We ran RPBE on rescaled r2SCAN geometries on the bound H–vacancy pair, with the vacancy on the Ta site, in Ta2N (P-31m, No. 162) (remark: not checked against measurements) and found that its log₁₀ c_v for 50% H trapping at 100 °C (c_v in vacancies per host atom) is -8.7, its log₁₀ c_v for 50% H trapping at 400 °C (c_v in vacancies per host atom) is -4.9 and its log₁₀ c_v for 50% H trapping at 800 °C (c_v in vacancies per host atom) is -3.1.
We ran r2SCAN meta-GGA on the bound H–vacancy pair, with the vacancy on the Si site, in RhSi (Pnma, No. 62) (remark: not checked against measurements) and found that its log₁₀ c_v for 50% H trapping at 100 °C (c_v in vacancies per host atom) is -15.8, its log₁₀ c_v for 50% H trapping at 400 °C (c_v in vacancies per host atom) is -8.8 and its log₁₀ c_v for 50% H trapping at 800 °C (c_v in vacancies per host atom) is -5.5.
When the bound H–vacancy pair, with the vacancy on the Ti site, in TiSi (Pnma, No. 62) is calculated with r2SCAN meta-GGA (remark: not checked against measurements), the log₁₀ c_v for 50% H trapping at 100 °C (c_v in vacancies per host atom) is -4.2, the log₁₀ c_v for 50% H trapping at 400 °C (c_v in vacancies per host atom) is -2.5 and the log₁₀ c_v for 50% H trapping at 800 °C (c_v in vacancies per host atom) is -1.8.
We ran r2SCAN meta-GGA on the bound H–vacancy pair, with the vacancy on the C site, in V2AlC (P6_3/mmc, No. 194) (remark: not checked against measurements) and found that its log₁₀ c_v for 50% H trapping at 100 °C (c_v in vacancies per host atom) is -16.6, its log₁₀ c_v for 50% H trapping at 400 °C (c_v in vacancies per host atom) is -9.3 and its log₁₀ c_v for 50% H trapping at 800 °C (c_v in vacancies per host atom) is -5.9.
We ran PBEsol on rescaled r2SCAN geometries on H trapped at a vacancy of W in WC (P-6m2) (remark: not checked against measurements) and found that its log₁₀ c_v for 50% H trapping at 100 °C (c_v in vacancies per host atom) is -14.8, its log₁₀ c_v for 50% H trapping at 400 °C (c_v in vacancies per host atom) is -8.7 and its log₁₀ c_v for 50% H trapping at 800 °C (c_v in vacancies per host atom) is -5.8.
When vacancy-trapped hydrogen in Co (P6_3/mmc, No. 194) (FM) is calculated with PBEsol on rescaled RPBE geometries (remark: not checked against measurements), the log₁₀ c_v for 50% H trapping at 100 °C (c_v in vacancies per host atom) is -4.5, the log₁₀ c_v for 50% H trapping at 400 °C (c_v in vacancies per host atom) is -2.9 and the log₁₀ c_v for 50% H trapping at 800 °C (c_v in vacancies per host atom) is -2.2.
We ran r2SCAN meta-GGA on the bound H–vacancy pair, with the vacancy on the Si site, in Ni3Si (Pm-3m, No. 221) (remark: not checked against measurements) and found that its log₁₀ c_v for 50% H trapping at 100 °C (c_v in vacancies per host atom) is -6.1, its log₁₀ c_v for 50% H trapping at 400 °C (c_v in vacancies per host atom) is -4.1 and its log₁₀ c_v for 50% H trapping at 800 °C (c_v in vacancies per host atom) is -3.1.
We ran PBEsol on rescaled r2SCAN geometries on the bound H–vacancy pair, with the vacancy on the V site, in V2N (P-31m, No. 162) (remark: not checked against measurements) and found that its log₁₀ c_v for 50% H trapping at 100 °C (c_v in vacancies per host atom) is -3.1, its log₁₀ c_v for 50% H trapping at 400 °C (c_v in vacancies per host atom) is -2.1 and its log₁₀ c_v for 50% H trapping at 800 °C (c_v in vacancies per host atom) is -1.6.
We ran RPBE on rescaled r2SCAN geometries on vacancy-trapped hydrogen in Ru (P6_3/mmc, No. 194) (remark: not checked against measurements) and found that its log₁₀ c_v for 50% H trapping at 100 °C (c_v in vacancies per host atom) is -6.4, its log₁₀ c_v for 50% H trapping at 400 °C (c_v in vacancies per host atom) is -3.7 and its log₁₀ c_v for 50% H trapping at 800 °C (c_v in vacancies per host atom) is -2.5.
We ran RPBE on rescaled r2SCAN geometries on the bound H–vacancy pair, with the vacancy on the Al site, in NiAl (Pm-3m, No. 221) (remark: not checked against measurements; the lone vacancy reconstructs, with one Ni atom moved from its own site to a site of Al) and found that its log₁₀ c_v for 50% H trapping at 100 °C (c_v in vacancies per host atom) is -8.5, its log₁₀ c_v for 50% H trapping at 400 °C (c_v in vacancies per host atom) is -4.7 and its log₁₀ c_v for 50% H trapping at 800 °C (c_v in vacancies per host atom) is -3.0.
When the bound H–vacancy pair, with the vacancy on the Si site, in NiSi (Pnma, No. 62) is calculated with RPBE on rescaled r2SCAN geometries (remark: not checked against measurements), the log₁₀ c_v for 50% H trapping at 100 °C (c_v in vacancies per host atom) is -15.3, the log₁₀ c_v for 50% H trapping at 400 °C (c_v in vacancies per host atom) is -8.6 and the log₁₀ c_v for 50% H trapping at 800 °C (c_v in vacancies per host atom) is -5.5.
When the bound H–vacancy pair, with the vacancy on the Al site, in OsAl (Pm-3m, No. 221) is calculated with RPBE on rescaled r2SCAN geometries (remark: not checked against measurements; the lone vacancy reconstructs, with one Os atom moved from its own site to a site of Al), the log₁₀ c_v for 50% H trapping at 100 °C (c_v in vacancies per host atom) is -11.8, the log₁₀ c_v for 50% H trapping at 400 °C (c_v in vacancies per host atom) is -6.5 and the log₁₀ c_v for 50% H trapping at 800 °C (c_v in vacancies per host atom) is -4.1.
When the bound H–vacancy pair, with the vacancy on the Ru site, in RuSi (Pm-3m, No. 221) is calculated with PBEsol on rescaled r2SCAN geometries (remark: not checked against measurements), the log₁₀ c_v for 50% H trapping at 100 °C (c_v in vacancies per host atom) is -13.6, the log₁₀ c_v for 50% H trapping at 400 °C (c_v in vacancies per host atom) is -7.6 and the log₁₀ c_v for 50% H trapping at 800 °C (c_v in vacancies per host atom) is -4.9.
We ran r2SCAN+rVV10 on rescaled r2SCAN geometries on H trapped at a vacancy of O in RuO2 (P42/mnm) (remark: not checked against measurements; run without spin, though r2SCAN would give the crystal moments) and found that its log₁₀ c_v for 50% H trapping at 100 °C (c_v in vacancies per host atom) is -17.9, its log₁₀ c_v for 50% H trapping at 400 °C (c_v in vacancies per host atom) is -9.9 and its log₁₀ c_v for 50% H trapping at 800 °C (c_v in vacancies per host atom) is -6.3.
When H trapped at a vacancy of Ni in Ni2Al3 (P-3m1) is calculated with r2SCAN+rVV10 on rescaled r2SCAN geometries (remark: not checked against measurements), the log₁₀ c_v for 50% H trapping at 100 °C (c_v in vacancies per host atom) is -5.3, the log₁₀ c_v for 50% H trapping at 400 °C (c_v in vacancies per host atom) is -3.3 and the log₁₀ c_v for 50% H trapping at 800 °C (c_v in vacancies per host atom) is -2.3.
When the bound H–vacancy pair, with the vacancy on the Nb site, in Nb2N (P-31m, No. 162) is calculated with r2SCAN meta-GGA (remark: not checked against measurements), the log₁₀ c_v for 50% H trapping at 100 °C (c_v in vacancies per host atom) is -5.7, the log₁₀ c_v for 50% H trapping at 400 °C (c_v in vacancies per host atom) is -3.3 and the log₁₀ c_v for 50% H trapping at 800 °C (c_v in vacancies per host atom) is -2.2.